Within r2SCAN+SOC, Pd2Au2Sn (I4/mmm) (in the Pd2Au2Al lattice) is found to have an electronic density of states near the Fermi level (within about 0.2 eV) of 0.327 states/eV per atom.